compound & symmetry & system & theory & E_surf [J m⁻²] \\
\hline
KTlRe2O8 & Pmn21 & (101) surface & r2SCAN meta-GGA & 0.17 \\